Calculated properties

We ran r2SCAN meta-GGA on antipolar orthorhombic Pbca ZrO2 with a silicon cation fraction of 6.25% (film constrained in plane to the (001) net of the polar phase, biaxially strained by -1%, own lowest-energy orientation, alloy modeled by one Zr30Si2O64 SQS) (remark: not checked against measurements) and found that its pseudocubic short-axis length is 5.009 Å, its intermediate pseudo-cubic cell parameter is 5.084 Å and its long-axis lattice parameter of the pseudocubic cell is 5.275 Å.